## Ca3ErGa2 [Pmc21]
r²SCAN results
volume: 28 Å³ per atom